Computed values

polar orthorhombic (Pca21) Hf0.5Zr0.5O2 with Gd on 6.25% of the cation sites and compensating vacancies on 1.56% of the O sites, (111) film at -2% biaxial strain, one quasi-random Hf15Zr15Gd2O63 cell, lowest unconstrained path found for polarization reversal in 32 formula units | HSE06 on r²SCAN+rVV10 geometries (remark: not checked against measurements) | switching barrier 35.7 meV per formula unit
wurtzite AlN with La on 16.7% of the cation sites, (0001) film at +2% biaxial strain, one quasi-random Al40La8N48 cell, uniform polarization reversal through the layered hexagonal structure | DFT (PBEsol) (remark: not checked against measurements) | switching barrier 315.6 meV per formula unit | energy of the reversed state relative to the start, with the dopants left in place 9.3 meV per formula unit | spontaneous polarization (half the charge switched along c) 112.1 μC/cm²